PBEsol+U gives molybdenum ruthenium iridium oxide (MoRuIrO6) (P3m1) (ε_biax = -1% in the (0001) plane) a density of states within about 0.2 eV of the Fermi level of 0.284 states/eV per atom, a spin polarisation near the Fermi level of 7.16 % and a largest spin moment on one atom of 1.885 μB.
TASK gives Ti2CoAl (F-43m) (remark: doubtful) a density of states within about 0.2 eV of the Fermi level of 0.632 states/eV per atom, a mean Fermi velocity of 2.229 10⁵ m/s, a spin polarisation near the Fermi level of 87.20 % and a largest spin moment on one atom of 1.510 μB.
r2SCAN meta-GGA predicts that Hf2TaCN (R3m) (constrained to the Hf2ZrCN lattice) has a density of states within about 0.2 eV of the Fermi level of 0.223 states/eV per atom, a Drude plasma energy (mean over directions) of 3.298 eV, a Drude plasma energy (in the basal plane) of 3.008 eV, a Drude plasma energy (along c) of 3.813 eV, a resistivity times mean free path, ρλ (mean over directions) of 24.51 10⁻¹⁶ Ω m² and a resistivity times mean free path, ρλ (in the basal plane) of 28.75 10⁻¹⁶ Ω m².
BLYP predicts that the Mo-Ni compound MoNi3 (P6_3/mmc) has a density of states within about 0.2 eV of the Fermi level of 1.057 states/eV per atom.
HSE06 hybrid DFT gives the W-Ti-Rh compound W3TiRh2 (Fmm2) a density of states within about 0.2 eV of the Fermi level of 0.614 states/eV per atom.
HSEsol gives the Ta-V compound Ta3V2 (I4/mmm) a density of states within about 0.2 eV of the Fermi level of 1.238 states/eV per atom.
DFT (PBEsol) predicts that the La-Ga-Sn compound La2GaSn (Amm2) (constrained to the Sr2GaSn lattice) has a density of states within about 0.2 eV of the Fermi level of 1.083 states/eV per atom, a mean Fermi velocity of 2.243 10⁵ m/s, a Drude plasma energy (mean over directions) of 2.554 eV and a resistivity times mean free path, ρλ (mean over directions) of 20.72 10⁻¹⁶ Ω m².
r2SCAN meta-GGA gives RuB2 (Pmmn) a density of states within about 0.2 eV of the Fermi level of 0.191 states/eV per atom.
r²SCAN-L predicts that the Hf-Co compound Hf2Co (I4/mcm) has a density of states within about 0.2 eV of the Fermi level of 1.039 states/eV per atom.
r2SCAN meta-GGA predicts that gallium silicide (GaSi5) (P-6m2) has a density of states within about 0.2 eV of the Fermi level of 0.400 states/eV per atom, a Drude plasma energy (mean over directions) of 13.19 eV, a Drude plasma energy (in the basal plane) of 14.30 eV, a Drude plasma energy (along c) of 10.62 eV, a resistivity times mean free path, ρλ (mean over directions) of 4.841 10⁻¹⁶ Ω m² and a resistivity times mean free path, ρλ (in the basal plane) of 4.226 10⁻¹⁶ Ω m².
PBEsol+D3(BJ) gives CdSnAsSb (R3m) (+3% uniaxial strain along [0001]) a density of states within about 0.2 eV of the Fermi level of 0.094 states/eV per atom, an energy relative to the unstrained cell of 5.344 meV/atom and a uniaxial stress, positive in tension of 1.977 GPa.
HISS gives the Sc-Ag compound Sc2Ag3 (I4/mmm) a density of states within about 0.2 eV of the Fermi level of 0.392 states/eV per atom.
HSE06 hybrid DFT gives the Pd-Ga compound PdGa2 (Fm-3m) a density of states within about 0.2 eV of the Fermi level of 0.316 states/eV per atom, a mean Fermi velocity of 13.02 10⁵ m/s, a shear modulus (Hill average) of 19.05 GPa, a Young's modulus (Hill average) of 53.90 GPa, an elastic constant C11 of 123.2 GPa and an elastic constant C12 of 95.97 GPa.
r²SCAN-L gives HfZrSbN (P-6m2) a density of states within about 0.2 eV of the Fermi level of 0.396 states/eV per atom.
DFT (PBEsol) predicts that the La-Ni-Cu compound LaNiCu2 (R3m) has a density of states within about 0.2 eV of the Fermi level of 0.554 states/eV per atom, a mean Fermi velocity of 3.546 10⁵ m/s, a shear modulus (Hill average) of 31.20 GPa, a Young's modulus (Hill average) of 84.04 GPa, an elastic constant C11 of 161.0 GPa and an elastic constant C12 of 73.20 GPa.
GW (G0W0@PBEsol) gives the Ti-Rh compound Ti2Rh (I4/mmm) (remark: doubtful: the average over energy may be far from the value at the Fermi level itself, and can even change the other way) a density of states within about 0.2 eV of the Fermi level of 0.401 states/eV per atom.
HSE06 hybrid DFT gives niobium zirconium carbide (NbZr2C) (Cmcm) (ε_biax = +3% in the (010) plane) a density of states within about 0.2 eV of the Fermi level of 0.728 states/eV per atom, an energy relative to the unstrained cell of 25.39 meV/atom and a mean in-plane stress, positive in tension of 7.639 GPa.
DFT (PBEsol) predicts that VTi3C2Si2 (Pmm2) has a density of states within about 0.2 eV of the Fermi level of 0.626 states/eV per atom.
DFT (PBEsol) gives lead zinc tin selenide (Pb2ZnSnSe4) (P2/m) a density of states within about 0.2 eV of the Fermi level of 0.099 states/eV per atom, a shear modulus (Hill average) of 23.34 GPa, a Young's modulus (Hill average) of 61.73 GPa, a Poisson's ratio (Hill average) of 0.322, a longitudinal speed of sound in a polycrystal of 3.438 km/s and a transverse speed of sound in a polycrystal of 1.761 km/s.
vdW-DF2 gives yttrium platinum boride (Y2Pt6B) (Fm-3m) a density of states within about 0.2 eV of the Fermi level of 0.645 states/eV per atom.
DFT-LDA predicts that TiTa2Nb2 (C2/m) has a density of states within about 0.2 eV of the Fermi level of 1.584 states/eV per atom.
r2SCAN meta-GGA gives Ge5SiC2 (R3m) a density of states within about 0.2 eV of the Fermi level of 0.089 states/eV per atom.
vdW-DF2 gives LaCuIrP2 (I-4m2) (remark: doubtful: it relaxed to a cell whose proportions differ from the given one's by over 8%) a density of states within about 0.2 eV of the Fermi level of 0.665 states/eV per atom.
HSE06 hybrid DFT gives MgSn2 (C2/c) (on the lattice of MgIn2) a density of states within about 0.2 eV of the Fermi level of 0.369 states/eV per atom.